Calculated properties

Compound	Case	Method	Remark	Energy (enthalpy) relative to AbBcA BaCcB stacking [meV per unit cell]	Vertical distance between the nearest atomic planes of adjacent layers [Å]
a bilayer of α-In2Se3 (fourfold side up) on α-In2Se3 (fourfold side down) in AbBcA AcBbA stacking	under a vertical pressure of 8 GPa, sites lettered from the bottom, anions in capitals	rev-vdW-DF2	not checked against measurements; rough, as the gap is nearly or fully closed; a layer's own planes slip at some shifts, so it may keep its form only by symmetry; the stacking is a saddle in r2SCAN+rVV10 once the layers' own planes may shear; sensitive to the choice of valence shells	701.51	3.111